First-principles data

Calculations on an F atom (in F5Mo; bonded to Mo, and to Co of the surface; F-Mo 2.04 Å, F-surface Co 2.02 Å; one of 2 alike) of reacted MoF6 (split into F5Mo (on Co) and F (on Co)) on clean (0001) surface of cobalt (θ = 1.19 nm⁻²) with RPBE ΔSCF on r²SCAN+rVV10 geometries (remark: not checked against measurements; other products may be lower) yield a F 1s core-electron binding energy shift (ΔCEBE) relative to F bound to Mo in an isolated MoF6 molecule once the adsorbate-free substrate's work function is added of -4.55 eV.
Calculations on SiCl* on Co/Si-terminated CoSi(100) with RPBE//rev-vdW-DF2 (remark: the same calculation in rev-vdW-DF2 missed its lab check) yield a reaction energy to form it from the gases SiH4, HCl and H2 of -0.83 eV.